Calculated properties

Compound, Symmetry, System, Method, Remark, Result
4H-SiC, P63mc, "N on C's site next to P on Si's site, in its lowest form at each charge", DD-r2SCAN, the pair may not be bound; not checked against measurements, "charge-state transition level (2+/0) referenced to the VBM 2.16 eV; d(ET − EV)/dp, +2/0 level 16 meV/GPa; pressure coefficient of EC − ε(+2/0) -13 meV/GPa"
GaN, -, "nitrogen–gallium divacancy (V_N–V_Ga), M_tot = 1 μ_B at q = -1, M_tot = 0 μ_B at q = -2", HISS, this method missed its lab check, charge-state transition level (-/2-) referenced to the VBM 2.26 eV; charge-state transition level (-/2-) under the CBM 1.80 eV
substitutional vanadium (V on W) in free-standing 1L 2H-WS2, -, -, dielectric-dependent range-separated hybrid r2SCAN, such values missed their lab check, charge-state transition level (0/-) referenced to the VBM 1.05 eV; charge-state transition level (0/-) under the CBM 1.88 eV; absolute (0/-1) transition level (vacuum level = 0) -5.38 eV
beta-Si3N4, -, "vacancy–germanium complex (V_N–Ge_Si), N sublattice position coordinated by 3 Si atoms, mean separation 1.73 Å, total spin magnetization 0 μB (charge state +1), 1 μB (charge state 0), metastable state of the +1 defect", HISS, this method missed its lab check, charge-state transition level (+/0) referenced to the VBM 3.17 eV; charge-state transition level (+/0) under the CBM 3.46 eV
InGaZnO4, "P2/m, monoclinic", "technetium substitutional on gallium, cation-ordered cell, M = 2 μB at charge +2, M = 3 μB at charge +1", hybrid DFT (HSE06), -, charge-state transition level (2+/+) referenced to the VBM 2.08 eV; charge-state transition level (2+/+) under the CBM 0.94 eV
interstitial O in amorphous In2O3, -, "at a site where it rests at charge 0 as a peroxide ion, with O bonded to In at 2.21 Å, In at 2.45 Å, In at 2.57 Å, and O bonded to In at 2.18 Å, In at 2.23 Å", DFT (r2SCAN), "a learned potential made the glass; not checked against measurements, and a related check on crystals missed; one site in one model", charge-state transition level (0/2-) referenced to the VBM 0.68 eV
zinc-blende GaP, F-43m, interstitial Co, G₀W₀@r2SCAN + r2SCAN relaxation energies, a lower state may be missing; less sure for a partly filled d or f shell; not converged with the cell's size; not checked against measurements, charge-state transition level (0/-) referenced to the VBM 1.83 eV
sinoite (Si2ON2), -, tungsten substitutional on silicon, r2SCAN with HSE06 band edges, "spin-orbit coupling matters here, and is left out; less sure for a partly filled d or f shell; an unsure finite-size correction; the host's gap may be too narrow", charge-state transition level (2-/3-) referenced to the VBM 5.64 eV; charge-state transition level (2-/3-) under the CBM 0.98 eV